DFT results

Compound  System  Method  Remark  Energy of mixing from HfZrSeS5 and HfZrSeO5 as such sheets [meV/atom]
HfZrSeSO₄  atomically thin sheet  SevenNet-0 (machine-learned potential)  doubtful: the cell and its end members may not have kept one structure  -150.2